First-principles data

r²SCAN gives YTiP in P4/nmm an absorption cross section per unit volume of a small sphere in water from 400 to 700 nm of 17 μm²/μm³ and an absorption cross section per unit volume of a small sphere in water from 700 to 1350 nm of 7.0 μm²/μm³. r²SCAN predicts that HfSn in P213 has an absorption cross section per unit volume of a small sphere in water from 400 to 700 nm of 15 μm²/μm³ and an absorption cross section per unit volume of a small sphere in water from 700 to 1350 nm of 6.8 μm²/μm³.